one He atom on free-standing graphene with a trivacancy
functional: HSE06-D3(BJ) on r2SCAN+rVV10 geometries
remark: r2SCAN+rVV10 missed its lab check on the few such cases measured; partly strain, at r2SCAN+rVV10's lattice constant
saddle-point energy for passage through the sheet, referenced to the gas phase: 1.34 eV

one CH4 molecule on suspended graphene with a pore of one removed hexagon (six atoms)
functional: rev-vdW-DF2 on r2SCAN+rVV10 geometries
remark: r2SCAN+rVV10 missed its lab check on the few such cases measured; one such state, which may not be the lowest
energy change on dissociative chemisorption from the free gas: -8.72 eV

isolated H2S molecule on an unsupported 1H-MoS2 monolayer containing a one-ring hole (three Mo columns and three S columns removed)
functional: RPBE-D3(0) on r2SCAN+rVV10 geometries
remark: r2SCAN+rVV10 missed its lab check on the few such cases measured; the empty sheet may be in a higher spin state; one such state, which may not be the lowest
energy change on dissociative chemisorption from the free gas: -2.00 eV